First-principles data

HISS run on tetragonal Al₄P₂BiSb (#115) (remark: doubtful) finished: hole effective mass m_h* harmonically averaged over directions = 0.239 m₀
r2SCAN+D3(BJ)-ATM run on monoclinic Ba₄YLu₃O₁₀ (#5) (remark: doubtful) finished: hole effective mass m_h* harmonically averaged over directions = 0.964 m₀